| Formula | Space group | Method | Remark | Result |
|---|---|---|---|---|
| tetragonal titanium tantalum oxide (TiTaO4) | I-4m2 | DFT (PBEsol) | - | formation enthalpy -2.94 eV/atom |
| Zr6NO | R-3 | PET-OMat-S (machine-learned potential) | without LO-TO splitting | highest-frequency Γ mode without LO–TO splitting 496 cm⁻¹ |